At the r2SCAN+rVV10 level, a surface Hf atom (bonded to 6 O and H; 3.3 Å below the adsorbate-free surface's top heavy atom) beside intact adsorbed SiH3(NiPr2) on am-HfO₂ with a surface OH concentration of 6.7 per nm² (coverage 0.84 × 10¹⁴ cm⁻²) (remark: one small patch, and a learned potential made the glass) shows a distance from Hf to its nearest bonded O neighbour of 1.97 Å, a d_max(Hf–O) of 2.24 Å and a d(Hf–H) of 2.35 Å.